First-principles data

1. gaseous TaCl3Br2⁻, doublet, anion of: dibromotrichlorotantalum: ωB97X-D3(BJ) largest Br-Ta-Cl angle 180 degrees, smallest Cl-Ta-Cl angle 90 degrees, largest Cl-Ta-Cl angle 127 degrees